HSE06 predicts that V_O + H near the interface of a-SiO2 on a-InGaZnO4 (model 2) (3.2 Å from interface 1 on the amorphous InGaZnO4 side) (remark: one site in one model; the passivant doesn't stay bonded at the defect; this method missed its lab check) has an isotropic Ga-69 hyperfine coupling of the atom with the most spin (charge state +2) of 1578.8 MHz.
HSE06 gives V_N near the interface of coherently strained Al0.25Ga0.75N on GaN(0001) (1.6 Å into the Al0.25Ga0.75N from interface 2, the N face, (000-1), of GaN against Al0.25Ga0.75N, at a site bonded to 1 Al + 3 Ga) (remark: one site in one model; this method missed its lab check) an isotropic Ga-69 hyperfine coupling of the atom with the most spin (charge state 0) of 1297.3 MHz.
HSE06 gives an O vacancy with added H near the interface of amorphous Al2O3 on amorphous InGaZnO4 (2.4 Å into the amorphous InGaZnO4 from interface 1) (remark: one site in one model; the passivant doesn't stay bonded at the defect; its depth differs with its charge; this method missed its lab check) an isotropic Ga-69 hyperfine coupling of the atom with the most spin (charge state +2) of 3743.2 MHz.
HSE06 predicts that O vacancy with 2 added H atoms near the amorphous Al2O3/amorphous In3GaZn2O8 interface (0.4 Å from interface 1 on the amorphous In3GaZn2O8 side) (remark: one site in one model; the passivant doesn't stay bonded at the defect; this method missed its lab check) has an isotropic Ga-69 hyperfine coupling of the atom with the most spin (charge state +3) of 3850.3 MHz.